DFT results

With rev-vdW-DF2, we obtain for SiCH3 adsorbate on the Si-terminated (011) surface of IrSi (axis setting b < a < c) precovered with 12.7 Si atoms per nm² (in-plane cell area 1.57 nm²) (remark: the surface itself rearranges) a shortest bond from adsorbate Si to surface Si of 2.33 Å, a C-H bond length within the adsorbate of 1.10 Å and a C-Si bond length within the adsorbate of 1.88 Å. Calculations on SiHI2/Si-terminated NiSi2(111) with an Cl precoverage of 8.7 nm⁻² (in-plane cell area 1.15 nm²) with rev-vdW-DF2 (remark: the surface itself rearranges; an adsorbed state may be short-lived) yield a shortest bond from adsorbate Si to surface Si of 2.52 Å, a I-Si bond length within the adsorbate of 2.48 Å and a Si-H bond length within the adsorbate of 1.49 Å. With rev-vdW-DF2, we obtain for SiH3SiH2 on Ni/Si-terminated NiSi(111) with 1.9 dmap nm⁻² preadsorbed (1.54 nm² cell, dmap: 1-dimethylamino-2-propoxide) (remark: the layer has a lower arrangement that the search missed) a shortest bond from adsorbate Si to surface Si of 2.37 Å, a longest Si-H bond length within the adsorbate of 1.51 Å and a Si-Si bond length within the adsorbate of 2.36 Å. Calculations on adsorbed SiH3 on the mixed Ru/Si-terminated (110) surface of CsCl-type RuSi with a precoverage of 14.4 Si atoms per nm² (in-plane cell area 0.97 nm²) with rev-vdW-DF2 (remark: the surface itself rearranges) yield a shortest bond from adsorbate Si to surface Si of 2.35 Å and a Si-H bond length within the adsorbate of 1.50 Å. Calculations on SiH2CH3 adsorbed on Si-terminated NbSi2(10-12) precovered with 7.8 CH3 per nm² (1.53 nm² cell) with rev-vdW-DF2 (remark: the surface itself rearranges; the layer rearranges into a higher form than its reference, and a lower one may exist; an adsorbed state may be short-lived; may include a further rebuilding of the surface) yield a shortest bond from adsorbate Si to surface Si of 2.50 Å, a shortest bond from adsorbate Si to surface Nb of 2.56 Å, a shortest bond from adsorbate H to surface Nb of 1.86 Å, a C-H bond length within the adsorbate of 1.10 Å, a C-Si bond length within the adsorbate of 1.90 Å and a longest Si-H bond length within the adsorbate of 1.83 Å.